Q: What does HSE give for BaRu2BP (I4mm) (remark: doubtful: it includes the strain energy of another functional's geometry)?
A: The formation energy is -0.8 eV per atom.

Q: What does PET-MAD-S 1.6 (machine-learned potential) give for AlGa$_{3}$In$_{2}$P$_{4}$Sb$_{2}$ (Cm, monoclinic)?
A: The formation energy is -0.3 eV per atom.

Q: What does PET-OMat-S (machine-learned potential) give for GaFe$_{5}$Ti$_{4}$ (P4/mmm, tetragonal)?
A: The formation energy is -0.4 eV per atom.

Q: What does r²SCAN+SOC give for AuPtW (P4/nmm, tetragonal)?
A: The formation energy is -0.1 eV per atom.

Q: What does GGA-PBEsol give for Sn$_{3}$Ba$_{8}$GeP$_{8}$ (P1, triclinic)?
A: The formation energy is -0.9 eV per atom.

Q: What does HSE give for AlZnPtRu (F$\bar{4}$3m, cubic) (remark: doubtful: it includes the strain energy of another functional's geometry)?
A: The formation energy is -0.8 eV per atom.

Task: estimate the PET-MAD-S 1.6 (machine-learned potential) result for Pd$_{2}$Sc$_{3}$ (P4/mbm, tetragonal).
Answer: formation energy -0.7 eV per atom

Q: What does OFR2 give for Fe$_{4}$Co$_{8}$Si$_{3}$Ge (Pm$\bar{3}$m, cubic) (remark: doubtful: it includes the strain energy of another functional's geometry)?
A: The formation energy is -0.3 eV per atom.

Q: What does AM05 give for PdTa (P4/mmm, tetragonal) (remark: doubtful: it includes the strain energy of another functional's geometry)?
A: The formation energy is -0.3 eV per atom.

Q: What does PET-MAD-S 1.6 (machine-learned potential) give for Al$_{2}$Mo$_{4}$WTa (R$\bar{3}$m, rhombohedral)?
A: The formation energy is -0.1 eV per atom.

Task: estimate the SevenNet-0 (machine-learned potential) result for ordered K$_{2.5}$Na$_{0.5}$P (P3m1, trigonal).
Answer: formation energy -0.2 eV per atom

Q: What does HSE give for SrCaAg2 (P4/mmm) (remark: doubtful: it includes the strain energy of another functional's geometry)?
A: The formation energy is -0.2 eV per atom.

Q: What does SCAN+rVV10 give for Ga$_{2}$Se$_{5}$ (C2/m, monoclinic)?
A: The formation energy is -0.4 eV per atom.

Task: estimate the OFR2 result for AuRhNb (I4mm, tetragonal) (remark: doubtful: it includes the strain energy of another functional's geometry).
Answer: formation energy -0.3 eV per atom

Task: estimate the WC result for Pd3Zn2Al2 (R-3m) (remark: doubtful: it includes the strain energy of another functional's geometry).
Answer: formation energy -0.6 eV per atom

Task: estimate the SevenNet-l3i5 (machine-learned potential) result for MgCa$_{2}$BaSe$_{4}$ (Cmcm, orthorhombic).
Answer: formation energy -1.8 eV per atom

Task: estimate the HSE result for Ti3RhCo2Ir6 (P2/m).
Answer: formation energy -0.6 eV per atom

Task: estimate the PET-OMAD-S (machine-learned potential) result for SnAg$_{2}$STe$_{2}$ (Cmc2$_{1}$, orthorhombic).
Answer: formation energy -0.1 eV per atom

Task: estimate the MS-B86bl result for In$_{2}$AlPdRh$_{2}$Zr$_{3}$ (Amm2, orthorhombic).
Answer: formation energy -0.8 eV per atom

Task: estimate the r²SCAN+SOC result for Ba$_{2}$PI (R$\bar{3}$m, rhombohedral) (remark: doubtful: it includes the strain energy of another functional's geometry).
Answer: formation energy -1.8 eV per atom

Q: What does HSE06+D3(BJ) give for AgBrCl (Cm, monoclinic) (remark: doubtful: it includes the strain energy of another functional's geometry)?
A: The formation energy is -0.3 eV per atom.

Q: What does HSE give for Ca2CdSbBi (Cmc21) (remark: doubtful: it includes the strain energy of another functional's geometry)?
A: The formation energy is -0.8 eV per atom.

Task: estimate the PET-MAD-S 1.6 (machine-learned potential) result for GaP (gallium phosphide) (P4$_{2}$/mnm, tetragonal).
Answer: formation energy -0.4 eV per atom
Experimentally, GaP (cubic, F-43m) has a formation enthalpy of -102.5 kJ/mol (298 K).

Task: estimate the GGA-PBEsol result for Zn$_{4}$MgS$_{4}$Se (Imm2, orthorhombic).
Answer: formation energy -0.9 eV per atom